{"formula": "Zr₅Hg₂Tl₂C₂N₂", "sg": "#164", "xc": "r2SCAN", "density [g/cm³]": 9.73, "energy above competing phases [meV/atom]": 35, "cohesive energy [eV/atom]": 5.47, "states at Fermi level [per eV per atom]": 0.48}
{"formula": "Th₃Mn", "sg": "#63", "xc": "r2SCAN", "density [g/cm³]": 10.94, "energy above competing phases [meV/atom]": 103, "cohesive energy [eV/atom]": 5.17, "states at Fermi level [per eV per atom]": 1.27}
{"formula": "CuNbF₈", "sg": "#65", "xc": "r2SCAN+rVV10", "volume [Å³ per atom]": 12.1}
{"formula": "Hf5Ir2Cu3AlSn4", "sg": "P1", "xc": "r2SCAN", "density [g/cm³]": 10.96, "energy above competing phases [meV/atom]": 8, "cohesive energy [eV/atom]": 5.53}